Computed values

[HISS] Si vacancy with 2 added H atoms near the HfO2/Si(001) interface, 3.1 Å into the Si from interface 1, the upper (001) face of Si against HfO2 (remark: one site in one model; a metastable level in HSE06; the passivant doesn't stay bonded at the defect; includes a wider rearrangement of the stack; its rebonding leaves an atom further out short of a bond; its depth differs with its charge; the same calculation in HSE06 missed its lab check): E(+4/+3) − EV, with EV of Si = 0.66 eV